First-principles data

Crystal; Space group; System; Functional; Thermoelectric power (TEP) at 300 K with doping of 1e+18 per cubic centimetre [μV/K]; Thermoelectric power (TEP) at 300 K with doping of 1e+19 per cubic centimetre [μV/K]; Thermoelectric power (TEP) at 300 K with doping of 1e+20 per cubic centimetre [μV/K]; Thermoelectric power (TEP) at 300 K with doping of 1e+21 per cubic centimetre [μV/K]
Ti(CO3)2; P21/c; holes; HSE06+SOC; 628; 432; 253; 135
K2PdSe2; Immm; holes; HSE06+SOC; 584; 387; 200; 47
orthorhombic O3ScY; Pnma; free holes; r2SCAN+SOC; 575; 378; 194; 82
orthorhombic S3Sc2; Fddd; free holes; r2SCAN+SOC; 510; 315; 146; 46